DFT results

formula  symmetry  system  theory  remark  surface energy [J/m²]
CsAuClF2  C2/m  (100) surface, 9.4 Å film  PBEsol+D3(BJ)  doubtful: it includes the strain energy of another functional's geometry  0.31
ZnPt3V2  #123  (110) surface plane, 7.7 Å film  r2SCAN  doubtful: it includes the strain energy of another functional's geometry  2.46
AuPd2Y3Mg3  #189  (10-10) surface plane, 19.3 Å film  mBEEF  doubtful: it includes the strain energy of another functional's geometry  1.18
AuY2Si2  #127  (100) surface plane, 6.8 Å film  LDA  doubtful: it includes the strain energy of another functional's geometry  1.65
rhombohedral HoOF  -  (10-11) surface plane, 9.7 Å film  PBEsol  -  1.34
Ni3Fe  P63/mmc  (0001) surface, 4.0 Å film  r2SCAN  -  2.19
Pd4Te  #43  (010) surface plane, 6.6 Å film  PET-OMat-S (machine-learned potential)  -  0.96
ordered In0.5Al0.5S  #46  (010) surface plane, 9.0 Å film  mBEEF  doubtful: it includes the strain energy of another functional's geometry  0.23
CuYP  #109  (110) surface plane, 5.5 Å film  r2SCAN  -  1.39
ScNbP  Pnma  (010) surface, 3.5 Å film  PET-OMAD-S (machine-learned potential)  -  1.92
AlNi2Mg  #225  (110) surface plane, 6.2 Å film  HISS  doubtful: it includes the strain energy of another functional's geometry  1.51
VMoTaO6  P-421m  (100) surface, 9.5 Å film  r2SCAN  -  1.49
TlCsO2  #166  (11-20) surface plane, 3.5 Å film  revTPSS  doubtful: it includes the strain energy of another functional's geometry  0.17
AlAuTa2  #139  (100) surface plane, 5.8 Å film  HSE06  doubtful: it includes the strain energy of another functional's geometry  2.48
SnAg3  #139  (100) surface plane, 4.2 Å film  PBEsol  -  0.89
ZrSbSe  Immm  (100) surface, 3.8 Å film  PET-OMAD-S (machine-learned potential)  -  0.91